Calculations on a neutral Pt-on-Cu antisite defect (Pt(Cu)) in Al4CuPt [P4/mmm] (24-atom cell, from the pure elements) with DFT-PBE (remark: doubtful: it includes the strain energy of another functional's geometry) yield a formation energy E_f of -2.08 eV.

With PBE+D3(BJ), we obtain for a neutral S-on-Zr antisite defect (S(Zr)) in zirconium(IV) sulfide [P-3m1] (under -4.5% of biaxial strain in the (0001) plane, 27-atom cell, S-rich) a formation energy E_f of 1.12 eV.

Calculations on a neutral Te-site vacancy (V(Te)) (next to 3 Sc) in a sheet of SbScSeTe2 (35-atom cell, from the pure elements) with SevenNet-l3i5 (machine-learned potential) yield a formation energy E_f of 1.07 eV.

With DFT-PBE, we obtain for a neutral Hf-site vacancy (V(Hf)) (site 2 of 2) in GeHf2O8Si [I-4] (24-atom cell, from the pure elements) a formation energy E_f of 16.39 eV.

With DFT-PBEsol, we obtain for a neutral Ag-site vacancy (V(Ag)) (site 1 of 7) in Ag7Au [Pmm2] (32-atom cell, Ag-rich) a formation energy E_f of 0.85 eV.

Calculations on a neutral Al-site vacancy (V(Al)) in AlInN3Sc [P3m1] (24-atom cell, from the pure elements) with PET-OMat-S+D3(BJ) (machine-learned potential) yield a formation energy E_f of 7.45 eV.

Calculations on a neutral Si-on-Sn antisite defect (Si(Sn)) in Ge4Si3Sn [Pmm2] (32-atom cell, from the pure elements) with DFT (LDA) yield a formation energy E_f of -0.10 eV.

With DFT-r2SCAN, we obtain for a neutral Sn-site vacancy (V(Sn)) in cubic perovskite barium tin oxide (35-atom cell, from the pure elements) (remark: doubtful: it includes the strain energy of another functional's geometry) a formation energy E_f of 11.68 eV.

Calculations on a neutral Li-site vacancy (v(Li)) in Cl8Li6V Suzuki phase (30-atom cell, from the pure elements) with PET-OMat-S (machine-learned potential) yield a formation energy E_f of 1.95 eV.

With DFT-PBEsol, we obtain for a neutral P vacancy (site 1 of 2) in Al5P2As3 [Cm] (30-atom cell, from the pure elements) a formation energy E_f of 4.10 eV.

With SevenNet-l3i5+D3(BJ) (machine-learned potential), we obtain for a neutral Al-on-Ga antisite (site 3 of 4) in Ga2AlP3 [P3m1] (48-atom cell, from the pure elements) a formation energy E_f of -0.39 eV.

Calculations on a neutral interstitial Li atom (Li(i)) in zinc chromite [I41/amd] (28-atom cell, from the pure elements) with DFT (LDA) (remark: doubtful: it includes the strain energy of another functional's geometry) yield a formation energy E_f of 0.52 eV.

With DFT-r2SCAN, we obtain for a neutral Cl-site vacancy (V(Cl)) in rhenium nitride tetrachloride [I4] (24-atom cell, from the pure elements) (remark: doubtful: it includes the strain energy of another functional's geometry) a formation energy E_f of 1.35 eV.

Calculations on a neutral single vacancy (V(Al)) (site 2 of 2) in dhcp aluminum (36-atom cell, from the pure elements) with DFT-r2SCAN (remark: doubtful) yield a formation energy E_f of 0.90 eV.

With DFT-PBEsol, we obtain for a neutral Te-on-Ag antisite defect (Te(Ag)) in silver antimony telluride [R-3m] (28-atom cell, from the pure elements) a formation energy E_f of 0.59 eV.

Calculations on a neutral Si-site vacancy (V(Si)) in C4Si [R-3m] (70-atom cell, C-rich) with r²SCAN+rVV10 yield a formation energy E_f of 6.10 eV.